Simulation summary

Ta6Fe5Ru in Cmmm | DFT (r2SCAN) | Ru magnetic moment: 0.12 μB
Ca3YNi8 in R3m | DFT (r2SCAN) | Ca-3d N(E_F) per eV per Ca atom: 0.33 | Y-4d N(E_F) per eV per Y atom: 0.75 | Ni-3d N(E_F) per eV per Ni atom: 0.93
C14H16O2 in P21 | r2SCAN+rVV10 shifted to the HSE06 gap | long-wavelength refractive index: 1.71 | high-frequency dielectric constant: 2.93 | real refractive index (589 nm): 1.74 | static electronic birefringence: 0.123 | double refraction for 589 nm light: 0.138 | constringence: 36
Hf2Mn2Al in P4/mbm | r2SCAN+SOC | magnetocrystalline anisotropy energy per unit volume: 1.50 MJ/m³ | magnetocrystalline anisotropy energy: 0.41 meV per magnetic atom | anisotropy field: 5.4 T | magnetic hardness parameter: 1.95 | theoretical limit of the magnetic energy product (BH)_max: 98 kJ/m³ | spin magnetization: 0.70 T